At the r2SCAN level, Cu self-diffusion along the Σ13 (510)[001] symmetric tilt grain boundary in fcc Cu (remark: this method missed its lab check) shows a Q ∥ [001] (incl. any defect formation) of 0.41 eV and a Q ∥ [1-50] (incl. any defect formation) of 1.50 eV.